Calculations on tetragonal RbPdPS4 [I4/mcm] with r²SCAN+rVV10 shifted to the HSE06 gap yield a real part of the refractive index at 589 nm with the electric field perpendicular to c of 2.00 and a RI at 589 nm (along c) of 2.57.

Calculations on KCrSe2 [R3m] with r²SCAN shifted to the HSE06 gap yield a real part of the refractive index at 589 nm with the electric field perpendicular to c of 3.49 and a RI at 589 nm (along c) of 2.81.

Calculations on RuHBr4 [C2/c] with r²SCAN+rVV10 shifted to the HSE06 gap yield a RI at 589 nm (27° from the c axis) of 1.67, a RI (λ = 589 nm, close to the ac-plane normal) of 2.42 and a refractive index at 589 nm in a direction 31° from the a axis of 2.43.

Calculations on tetragonal K2YbMgP2 [P-4m2] with r²SCAN+rVV10 shifted to the HSE06 gap yield a real part of the refractive index at 589 nm with the electric field perpendicular to c of 2.83 and a RI at 589 nm (along c) of 2.67.

Calculations on LaAc(AsO4)2 [I-4m2] with r²SCAN shifted to the HSE06 gap yield a real part of the refractive index at 589 nm with the electric field perpendicular to c of 1.78 and a RI at 589 nm (along c) of 1.85.

Calculations on trigonal RbKZrBr6 [P-31c] with r²SCAN+rVV10 shifted to the HSE06 gap yield a real part of the refractive index at 589 nm with the electric field perpendicular to c of 1.84 and a RI at 589 nm (along c) of 1.85.

With r²SCAN+rVV10 shifted to the HSE06 gap, we obtain for monoclinic Ge2TeS2 [Cc] a RI at 589 nm (63° from the c axis) of 2.66, a refractive index at 589 nm in a direction 18° from the a axis of 3.02 and a refractive index at 589 nm for light polarized along b of 3.40.

With r²SCAN+rVV10 shifted to the HSE06 gap, we obtain for triclinic Cu3SeI [P1] a refractive index at 589 nm in a direction 15° from the a axis of 2.85, a RI at 589 nm (14° from the c axis) of 2.95 and a RI (λ = 589 nm, close to the ac-plane normal) of 3.38.